First-principles data

- GaP, H_i–Zn_Ga, charge -1, spin 1/2, about Cs symmetry, nucleus: P with 4 Ga at 2.36 to 2.38 Å, 2.38 Å from the atom with the most spin: PBEsol on HSE06 geometries (remark: this charge is never the stable one; the isotropic part lacks core polarization; in a test radical the isotropic part was over 25% off the all-electron value) A_iso(³¹P) 114 MHz, dipolar ³¹P hyperfine coupling T (A∥ = A_iso + 2T) 13.4 MHz